DFT results

substitutional Bi at the Σ9 (221)[1-10] symmetric tilt grain boundary of fcc Cu, Bi boundary coverage Γ = 1/(0.39 nm²), extension normal to the boundary at 0 K with the in-plane lattice clamped, bicrystal with 80 sites, least width 5.1 Å and 12 Å between adjacent boundaries, its length with clean boundaries defining zero strain by DFT (r2SCAN) (remark: not fully relaxed) -> radius of the largest void, to the nearest nucleus (at 21% strain) 3.7 Å, largest lateral slip between neighbouring atoms (at 21% strain) 4.1 Å